Within r²SCAN, monoclinic Au8Zn2Sn in C2/m is found to have a mean net atomic charge of Au from Bader analysis of -0.28 e, a mean net atomic charge of Zn from Bader analysis of 0.69 e and a mean net atomic charge of Sn from Bader analysis of 0.85 e.

Within r2SCAN+rVV10, orthorhombic ScPTe in Pmm2 is found to have a mean net atomic charge of Sc from Bader analysis of 1.63 e, a mean net atomic charge of P from Bader analysis of -0.64 e and a mean net atomic charge of Te from Bader analysis of -0.99 e.

orthorhombic AgCrUS4 in Imma was studied in r²SCAN, where its mean net atomic charge of Ag from Bader analysis equals 0.48 e, its mean net atomic charge of Cr from Bader analysis equals 1.40 e, its mean net atomic charge of U from Bader analysis equals 2.12 e and its mean net atomic charge of S from Bader analysis equals -1.00 e.

Within r²SCAN, tetragonal ordered Zr0.2Ti0.8Rh in P4/mmm is found to have a mean net atomic charge of Zr from Bader analysis of 1.38 e, a mean net atomic charge of Ti from Bader analysis of 1.47 e and a mean net atomic charge of Rh from Bader analysis of -1.45 e.

Within r2SCAN+rVV10, Ba3SeF3 in R-3 is found to have a mean net atomic charge of Ba from Bader analysis of 1.47 e, a mean net atomic charge of Se from Bader analysis of -1.44 e and a mean net atomic charge of F from Bader analysis of -0.88 e.

triclinic Rb2Ti4H3F21 in P-1 was studied in r²SCAN, where its mean net atomic charge of Rb from Bader analysis equals 0.94 e, its mean net atomic charge of Ti from Bader analysis equals 2.54 e, its mean net atomic charge of H from Bader analysis equals 0.75 e and its mean net atomic charge of F from Bader analysis equals -0.68 e.

triclinic C13H6CrO5 in P-1 was studied in r2SCAN+rVV10, where its mean net atomic charge of Cr from Bader analysis equals 1.20 e, its mean net atomic charge of H from Bader analysis equals 0.13 e, its mean net atomic charge of C from Bader analysis equals 0.30 e and its mean net atomic charge of O from Bader analysis equals -1.19 e.

Within r2SCAN+rVV10, Pb8O5(PO4)2 in C2/m is found to have a mean net atomic charge of Pb from Bader analysis of 1.33 e, a mean net atomic charge of P from Bader analysis of 3.85 e and a mean net atomic charge of O from Bader analysis of -1.41 e.